DFT results

Th (#225) / r²SCAN+D4 / net magnetic moment: 0.0 μB per atom
Ba3Ru2O9 (0001) (#166) / DFT (r2SCAN) / surface energy: 0.5 J/m²
zinc-blende ZnPo (110) / the study of adsorption in HSE06 (starting from r²SCAN's structures) / adsorption energy of O by HSE06: 2.16 eV / adsorption energy of S by HSE06: 0.56 eV / adsorption energy of O less that of S by HSE06: 1.60 eV
C15 YFe2 (100) / r²SCAN+rVV10 / work function: 3.3 eV
WRh2 (#62) / DFT (r2SCAN) / volume: 14 Å³ per atom
TiTa8 (I4/mmm), (301) surface / DFT (PBEsol) / work function: 4.8 eV
CaV3O8 (#11) / r²SCANh / theoretical band gap: 0.6 eV
Cu7PtP8N16 (I-4) / B3LYP / net magnetic moment: 0.0 μB per atom
GdHO (#216) / PBEsol, at the ground state's structure / estimated depth of Ce³⁺'s 5d level below the conduction band: 0.52 eV
Ti63Bi (Fmm2) / DFT (PBEsol) / theoretical band gap: 0.0 eV
AgGaTeSe (#24) / r²SCAN+rVV10 / volume: 27 Å³ per atom
CuHg2InSe4 (#8), neutral Va_Cu center / DFT (r2SCAN) / change of the net moment by a vacancy: 0.00 μB
Ra2Ta2O7 (#63) / DFT (r2SCAN) / depth of the self-trapped hole's level: 2.55 eV / hole self-trapping energy: 0.90 eV
pyrochlore Bi2Ti2O7 (331) / DFT (r2SCAN) / surface energy: 0.7 J/m²
HfNiRh2 (111) (#123) / DFT (r2SCAN) / work function: 4.5 eV
Cu4Mo5O17 (P-1) / HSEsol / theoretical least direct gap: 1.87 eV / density: 5.41 g/cm³ / energy above competing phases: 18 meV/atom
Ca4MgAl2Si3O14 (P1) / r²SCAN+rVV10 / shear modulus: 48 GPa / Young's modulus: 125 GPa
1T-PtSe2 / r²SCAN+rVV10 / barrier to sliding: 4.14 meV/Å²
CaNb3O6 (#71) / DFT (r2SCAN) / volume: 12 Å³ per atom
lautite (CuAsS) / DFT (r2SCAN) / energy of the cheapest swap of two unlike atoms: 1.96 eV
Ca2SnO4 (Pbam), (010) surface / the study of adsorption in HSE06+D4 (starting from r²SCAN's structures) / adsorption energy of H by HSE06+D4: 0.15 eV
Cu4ZrTe4 (101) (#121) / DFT (r2SCAN) (remark: may be polar) / surface energy: 0.5 J/m²
BaGe6 (#63) / DFT (r2SCAN) / density: 5.89 g/cm³ / energy above competing phases: 91 meV/atom / cohesive energy: 3.80 eV/atom / states at Fermi level: 0.31 per eV per atom
Ag16In8Al8PoSe31 (#1) / HSEsol / density: 5.56 g/cm³ / energy above competing phases: 6 meV/atom